DFT results

Al(CH3)3 on Al-precovered (14.9 nm⁻²), Al-terminated RuAl(100), supercell area of 1.07 nm²
functional: RPBE//rev-vdW-DF2
remark: the same calculation in rev-vdW-DF2 missed its lab check on clean surfaces; an adsorbed state may be short-lived; the layer is metastable
adsorption energy E_ads (negative = bound): 0.08 eV

gas-phase reaction Sn(iPr)(NMe2)3 → SnH(iPr)(NMe2)2 + MeN=CH2
functional: transition-state theory on r2SCAN-D4//PBE0-D3(BJ)
remark: not checked against measurements
log10 of the HPL rate constant k∞ in s⁻¹ at 200 °C: -10.8
log10 of the HPL rate constant k∞ in s⁻¹ at 300 °C: -6.6
log10 of the HPL rate constant k∞ in s⁻¹ at 400 °C: -3.6

vapor-phase CF3CN splitting into neutral CF3 and CN fragments, parent molecule: trifluoroacetonitrile
functional: ωB97M-V//ωB97X-D3(BJ)
remark: not checked against measurements
bond strength (BDE, 0 K): 5.11 eV

gas-phase dissociative electron attachment e⁻ + GaH2(OMe) → GaH2 + OCH3⁻
functional: CCSD(T)//ωB97X-D3(BJ)
remark: not checked against measurements
thermochemical threshold E_th(0 K): 2.59 eV

amorphous indium gallium zinc oxide with an atomic ratio of In:Ga:Zn = 5:1:6, Zn atom (bonded to 4 O; 2.20 Å from the defect) at an O vacancy holding one H (charge +1; as H on metal; the missing O was bonded to 2 In and 2 Zn; nearest metals Zn at 2.0 Å, In at 2.2 Å, Zn at 2.2 Å, In at 2.3 Å and Ga at 3.7 Å)
functional: DFT (r2SCAN)
remark: such values missed their lab check; a learned potential made the glass
zinc-67 quadrupolar coupling C_Q: 22.3 MHz
EFG asymmetry parameter η: 0.52

amorphous gallium zinc oxide with an atomic Ga:Zn ratio of 1:2, O atom (neighbours Ga at 1.83 Å (which has 4 O), Zn at 1.90 Å (3 O), Zn at 2.01 Å (4 O); 2.82 Å from the defect) at an O vacancy (charge 0; the missing O was bonded to 1 Ga and 3 Zn; nearest metals Zn at 1.5 Å, Ga at 1.7 Å, Zn at 2.0 Å, Zn at 3.1 Å and Zn at 3.2 Å)
functional: r2SCAN ΔSCF
remark: not checked against measurements; a learned potential made the glass
core-electron binding energy shift ΔCEBE of O 1s from the O mean in the defect-free film: -0.92 eV

adsorbate-free Cu(111) paired with AlN(0001) bearing one NH2 or NH3 on each surface Al atom in a 3:1 ratio, initial uptake of Hf(NO3)4 with no inhibitor, precursor pressure of 10 Pa
functional: transition-state theory on rev-vdW-DF2//r2SCAN+rVV10 (no better than guessing on published processes)
remark: this method missed its lab check on sticking probabilities; first steps on ideal surfaces, not a film's selectivity; this approach missed its lab check on selectivity; uptake on AlN may be too high; uptake on Cu(111) may be too high
orders of magnitude by which uptake on Cu(111) is faster than on AlN at 150 °C: 20.9
orders of magnitude by which uptake on Cu(111) is faster than on AlN at 250 °C: 18.1
orders of magnitude by which uptake on Cu(111) is faster than on AlN at 350 °C: 16.2

bare molybdenum(110), reaction [C4H7O]* + Mo(PhEt)2 → [C4H7O]Mo(PhEt)* + PhEt (Mo(PhEt)2 = bis(ethylbenzene)molybdenum) at a full inhibitor layer of butanal (bound by butanal → C4H7O* + ½ H2; 5.9 per nm²), less one molecule per cell,, surface cell area 1.54 nm²
functional: r2SCAN+rVV10
remark: not checked against measurements
reaction energy between isolated reactants and isolated products: 2.41 eV

HN(CH3)2* → N(CH3)2* + H* on Al/Ni-terminated NiAl(110)
functional: harmonic transition-state theory on RPBE//rev-vdW-DF2
base-10 logarithm of the forward reaction rate constant in s⁻¹ at 200 °C: 2.9
base-10 logarithm of the forward reaction rate constant in s⁻¹ at 300 °C: 4.7
base-10 logarithm of the forward reaction rate constant in s⁻¹ at 400 °C: 5.9
log10 of the reverse reaction rate per site in s⁻¹ at unit coverages and 300 °C: 9.0
base-10 logarithm of the reactive sticking coefficient at 300 °C: -9.6

gaseous GaCl2(NEtMe)
functional: PBE0-D3(BJ)
d_Ga-Cl (central atom-ligand bond): 2.120 Å
d_Ga-N (central atom-ligand bond): 1.786 Å
IAO atomic charge at the Ga centre: 0.85 e
Bader partial charge on the Ga centre: 1.62 e

gas-phase dissociative ionization e⁻ + SnMe3I → SnMe2I + CH3⁺ + 2 e⁻
functional: B2GP-PLYP-D3(BJ)//ωB97X-D3(BJ)
remark: not checked against measurements
thermochemical threshold E_th(0 K): 12.60 eV

ZrO2 + 3.12 at.% Ba (cation basis), orthorhombic Pbca, antipolar, with 1.56% of O sites empty to balance the dopant charge, epitaxially strained to the (001) plane of the polar phase at -3% biaxial strain, in its own lowest-energy orientation, single Zr31BaO63 SQS
functional: DFT-LDA
remark: not checked against measurements
film energy relative to the polar orthorhombic phase (Pca2_1) film: -83.7 meV per formula unit

second transition state in the aqueous cleavage of the In-O bond of In(OH)2(H2O)-OIn(OH)2(H2O) (a cluster model of In2O3) by acetic acid, 3 further explicit waters, etchant at 1 mol/L, a path on which the metal first binds the new group; at this point: In-O forms and In-O breaks
functional: ωB97M-V/SMD//B3LYP-D4
In-O WBO (bond to leaving group): 0.10
partial charge on the central In from IAO population analysis: 1.56 e
leaving O atom charge (IAO): -0.92 e
In-O Wiberg bond order (forming bond): 0.27

gaseous WF, name: tungsten monofluoride
functional: ωB97M-V//ωB97X-D3(BJ)
W 5d character of the vertically ionized orbital: 83 %
F 2p character of the vertically ionized orbital: 10 %
proportion of the orbital losing an electron on vertical ionization that is not described by the free atoms' occupied shells: 6 %
r_rms of the orbital vacated on vertical ionisation: 1.3 Å

dissociation of adsorbed CH2CCH into CHCCH* and H* on Si-terminated TaSi2(10-12)
functional: harmonic transition-state theory on optB88-vdW//rev-vdW-DF2
remark: the same calculation in rev-vdW-DF2 missed its lab check on barriers; the surface itself rearranges
base-10 logarithm of the forward reaction rate constant in s⁻¹ at 200 °C: 5.4
base-10 logarithm of the forward reaction rate constant in s⁻¹ at 300 °C: 6.7
base-10 logarithm of the forward reaction rate constant in s⁻¹ at 400 °C: 7.7
log10 of the reverse reaction rate per site in s⁻¹ at unit coverages and 300 °C: 4.9

gas-phase ligand exchange between Ga(CH3)3 and SiH(CH3)3 to form GaH(CH3)2 and Si(CH3)4
functional: ωB97X-D3(BJ)
new Ga–H bond length in the first product: 1.58 Å
Mayer bond index for the Ga-H bond formed in the first product: 0.94
q_Hirshfeld(Ga) in product 1: 0.47 e
interatomic distance R(Si-C) of the newly created bond in the second product: 1.88 Å
MBO of the newly formed Si–C bond in product 2: 1.12
Hirshfeld charge on Si in the second product: 0.39 e